N vacancy near the interface of SiO₂ on the polar faces of GaN, 0.7 Å into GaN from interface 2, N-face GaN (0001̄) / SiO₂, mixed 3 Ga, 1 Si coordination by HSE06 hybrid DFT (remark: one site in one model; a metastable level; the defect moves or rebonds away from this site; includes a wider rearrangement of the stack; this method missed its lab check; includes rebonding) -> vertical level above valence band of GaN (charge +2 to +3) -0.14 eV, relaxation energy after the vertical transition (charge +2 to +3) 2.37 eV, mass-weighted displacement ΔQ between the charge states (+3/+2) 6.1 amu^½ Å
Ga vacancy near the pseudomorphic Al₀.₅Ga₀.₅N/GaN(0001) interface, 1.0 Å into the Al₀.₅Ga₀.₅N from interface 2, the N-face (0001̄) of GaN against Al₀.₅Ga₀.₅N, site bonded to 4 N by HSE06 hybrid DFT (remark: one site in one model; a metastable level; the defect moves or rebonds away from this site; this method missed its lab check; includes rebonding) -> vertical level above valence band of GaN (charge +3 to +2) 2.09 eV, relaxation energy after the vertical transition (charge +3 to +2) 1.15 eV, vertical level above valence band of GaN (charge +2 to +3) -0.26 eV, relaxation energy after the vertical transition (charge +2 to +3) 1.21 eV, mass-weighted displacement ΔQ between the charge states (+3/+2) 4.3 amu^½ Å